DFT results

## cubic Sr₂SbVO₆ [Fm3̄m]
GGA-PBEsol results
net magnetization: 0.2 μB per atom